Computed values

DFT (PBEsol) run on Ni₃GeSi₂ in P2₁/m finished: density of states within about 0.4 eV of the Fermi level = 0.322 states/eV per atom
DFT-LDA run on Ga₅N₂P₂Sb in Cm, neutral P vacancy (V(P)) (site 2 of 2), 30-atom cell finished: density of states within about 0.4 eV of the Fermi level = 0.202 states/eV per atom
r²SCAN+D3(BJ) run on ZrSeTe in P6₃mc, 2D form, 5 layers finished: mean distance to the nearest neighbour = 2.760 Å, height between the outermost atoms = 29.78 Å, mean spacing of the layers = 6.614 Å
DFT-LDA run on MoNi2, (001) film, about 8 Å thick ({0001} on the underlying hexagonal axes), with Pt for the outermost Ni finished: density of states within about 0.2 eV of the Fermi level = 0.782 states/eV per atom
r2SCAN meta-GGA run on TiIr2Ga in P4/mmm, Hf substituting for Ti, 1 in 8 finished: substitution energy = -0.11 eV
r²SCAN+D3(BJ) run on Hf2TaS4Se2 in C2/m, sheet, 1 layer finished: cleavage energy = 0.36 J/m²
DFT-LDA run on HfZrO in P2/m finished: density of states within about 0.4 eV of the Fermi level = 0.458 states/eV per atom
DFT-LDA run on orthorhombic CuGeO3 in Pmma, Se substituting for Ge, 25% Se (remark: not the ground state) finished: net spin moment of the cell = 0.001 μB, largest spin moment on one atom = 0.001 μB